Formula  Symmetry  Case  Functional  Remark  Hole mass (harmonic mean over directions) [m_e]
Ag2Mo2O7  P-1  +2% biaxial strain in the (100) plane  r2SCAN+rVV10  doubtful  2.028
IrAlCl₆  C2/m, No. 12  -  rev-vdW-DF2  doubtful  2.804